crystal, system, theory, remark, result
amorphous In-Ga-Zn oxide (In:Ga:Zn = 1:3:2), "O atom (bonded to 1 In, 1 Ga and 1 Zn; to 1 In and 2 Zn without the defect; 3.52 Å from the defect) at interstitial H (charge -1; as a hydroxyl; nearest metals Zn at 2.3 Å, Zn at 2.4 Å, Ga at 2.6 Å, In at 2.6 Å and In at 3.0 Å)", LAK on r2SCAN geometries, "such values missed their lab check; a learned potential made the glass; metals trap two of the electrons, and in HSE06 such forms are almost never as stable as charge +1", ¹⁷O NMR quadrupolar coupling parameter C_Q 3.30 MHz
amorphous 1:4:1 indium-gallium-zinc oxide, "O atom (bonded to 3 In and 1 Ga; 3.61 Å from the defect) at interstitial H (charge -1; as a hydroxyl; nearest metals Ga at 2.2 Å, Ga at 2.7 Å, Ga at 2.7 Å, Ga at 2.8 Å and In at 3.0 Å)", LAK on r2SCAN geometries, "such values missed their lab check; a learned potential made the glass; metals trap two of the electrons, and in HSE06 such forms are almost never as stable as charge +1; includes a lasting rearrangement of the glass", ¹⁷O NMR quadrupolar coupling parameter C_Q 2.61 MHz
amorphous 1:2:1 indium-gallium-zinc oxide, "O atom (neighbours Zn at 1.92 Å (which has 3 O), Ga at 2.00 Å (4 O), Zn at 2.10 Å (5 O), In at 2.11 Å (4 O); 2.46 Å from the defect) at an O vacancy holding one H (charge +1; as H on metal; the missing O was bonded to 1 In, 1 Ga and 1 Zn; nearest metals Ga at 1.8 Å, Zn at 2.3 Å, In at 2.6 Å, Ga at 3.2 Å and Zn at 3.3 Å)", r²SCAN, such values missed their lab check; a learned potential made the glass, ¹⁷O NMR quadrupolar coupling parameter C_Q 2.13 MHz; EFG tensor asymmetry 0.71
non-crystalline Ga-Zn oxide of metal composition Ga:Zn = 1:1, "O atom (bonded to 1 Ga and 3 Zn; 3.91 Å from the defect) at an O vacancy holding one H (charge -1; as H on metal; the missing O was bonded to 2 Ga and 1 Zn; nearest metals Ga at 1.4 Å, Ga at 2.0 Å, Zn at 2.0 Å, Ga at 3.3 Å and Ga at 3.5 Å)", HSE06 on r2SCAN geometries, such values missed their lab check; a learned potential made the glass; metals trap two of the electrons; includes a lasting rearrangement of the glass, ¹⁷O NMR quadrupolar coupling parameter C_Q -3.14 MHz